Simulation summary

Q: What does PBE give for Be2TaVB2 [P-6m2]?
A: The density of states within about 0.4 eV of the Fermi level is 0.162 states/eV per atom.